{"formula": "tetragonal RuZn2Zr", "sg": "P4/mmm, tetragonal", "xc": "GGA-PBEsol", "bulk elastic modulus [GPa]": 151}
{"formula": "Sn3PbSi2", "sg": "Imm2", "xc": "PET-OMAD-S (machine-learned potential)", "bulk elastic modulus [GPa]": 47}
{"formula": "SrMg2Au", "sg": "Cmcm", "xc": "MACE-MPA-0 (machine-learned potential)", "bulk elastic modulus [GPa]": 29}
{"formula": "K4Pt2S2TeSe", "sg": "Cm", "xc": "PET-OMAD-S (machine-learned potential)", "bulk elastic modulus [GPa]": 30}
{"formula": "rhombohedral Ti2V2W3", "sg": "R-3m, rhombohedral", "xc": "GGA-PBEsol", "bulk elastic modulus [GPa]": 220}
{"formula": "trigonal FePdRe", "sg": "P3m1, trigonal", "xc": "r²SCAN", "remark": "not the ground state; doubtful", "bulk elastic modulus [GPa]": 273}
{"formula": "tetragonal Ag4Ni", "sg": "I4/m, tetragonal", "xc": "EAM (force field)", "bulk elastic modulus [GPa]": 116}
{"formula": "cubic Al2CuPd", "sg": "Fm-3m, cubic", "xc": "GGA-PBEsol", "bulk elastic modulus [GPa]": 153}
{"formula": "cubic MgO2", "sg": "Pa-3, cubic", "xc": "GGA-PBEsol", "bulk elastic modulus [GPa]": 136}
{"formula": "tetragonal AgCu5Pt2", "sg": "P4/mmm, tetragonal", "xc": "EAM (force field)", "bulk elastic modulus [GPa]": 135}
{"formula": "rhombohedral Br6CaCdInNa", "sg": "R3, rhombohedral", "xc": "GGA-PBEsol", "bulk elastic modulus [GPa]": 25}
{"formula": "In2GaP2Sb", "sg": "I-4m2", "xc": "PET-OMat-S (machine-learned potential)", "bulk elastic modulus [GPa]": 52}
{"formula": "tetragonal S4SiTi", "sg": "I4_1/amd, tetragonal", "xc": "PET-OMat-S (machine-learned potential)", "bulk elastic modulus [GPa]": 79}
{"formula": "tetragonal Al2RhRu2Ta", "sg": "P4mm, tetragonal", "xc": "GGA-PBEsol", "bulk elastic modulus [GPa]": 219}
{"formula": "tetragonal BeCdP4Pb2", "sg": "I-4, tetragonal", "xc": "GGA-PBEsol", "bulk elastic modulus [GPa]": 63}
{"formula": "Fe3Se4", "sg": "Fd-3m", "xc": "r²SCAN", "remark": "not the ground state; doubtful", "bulk elastic modulus [GPa]": 70}